complex of one oxygen vacancy and 2 fluorine atoms near the a-HfO2/a-InGaZnO4 interface, 2.0 Å into the amorphous InGaZnO4 from interface 2
functional: r2SCAN
remark: one site in one model; a nearby site is lower; a lower state of another sort isn't counted; a lower structure may be missing; the defect moves or rebonds away from this site; not checked against measurements
binding energy relative to 2 separated F interstitials 5.0 Å deep in amorphous InGaZnO4 (positive for binding), with the Fermi level at the a-InGaZnO4 VBM: 3.28 eV
binding energy relative to 2 separated F interstitials 5.0 Å deep in amorphous InGaZnO4 (positive for binding), with the Fermi level at the a-InGaZnO4 midgap: 1.77 eV